{"compound": "rutile SnO2", "system": "N on the O site paired with N on the O site (N_O–N_O), charge -1, Cs but nearly C2h symmetry", "method": "r²SCAN", "⟨d(N–Sn)⟩ (3 neighbors, defect N with the smaller minimum N–Sn distance) [Å]": 2.045, "average distance to 3 neighbouring Sn atoms from the defect N whose closest Sn is further away [Å]": 2.086, "net μ_spin [μ_B]": 1}